Calculated properties

Formula; Symmetry; Case; Functional; Remark; Result
4H-SiC; P63mc; P on Si's site next to a vacancy of Si, on the hexagonal site of Si and the quasi-cubic site of Si, net spin 1 μB at charge -2 and 0 μB at charge -3; HISS; such barriers missed their lab check, and real ones can be far lower; "height of the crossing point above the initial-state minimum in the configuration coordinate diagram, electron capture at q = -2 0.00 eV; Marcus barrier for electron capture in charge state -2 0.01 eV"
corundum (alumina); -; Cu in an interstitial position, M_tot = 1 μ_B at q = 0, M_tot = 0 μ_B at q = -1, metastable state at q = 0; r²SCAN; "one charge is never the lowest (negative U); one vibration describes it poorly; from an extrapolated curve; such barriers missed their lab check, and real ones can be far lower"; "height of the crossing point above the initial-state minimum in the configuration coordinate diagram, electron capture at q = 0 0.05 eV; Marcus barrier for electron capture in charge state 0 0.05 eV; non-radiative hole-capture barrier by Marcus theory, starting from charge state -1 1.79 eV"
monoclinic hafnium oxide; -; complex of a Ta substitutional on Hf and a N substitutional on O, O site, CN = 3 (Hf), d_avg = 2.08 Å, M = 0 μB (q = +2), 1 μB (q = +1); DD-r²SCAN; "one charge is never the lowest (negative U); a lower electronic state was found; the carrier changes its orbital on the way; one vibration describes it poorly; the host also self-traps holes; such barriers missed their lab check, and real ones can be far lower"; "classical barrier for hole capture at charge state +1 (configuration-coordinate diagram) 0.21 eV; non-radiative hole-capture barrier by Marcus theory, starting from charge state +1 0.16 eV"
zinc-blende InP; F-43m; Pd on In's site, net spin 2 μB at charge -1 and 1 μB at charge -2; r²SCAN; "the spin is unsure; one charge would lose its carrier to a band; such barriers missed their lab check, and real ones can be far lower"; "height of the crossing point above the initial-state minimum in the configuration coordinate diagram, electron capture at q = -1 0.04 eV; Marcus barrier for electron capture in charge state -1 0.04 eV; non-radiative hole-capture barrier by Marcus theory, starting from charge state -2 1.31 eV"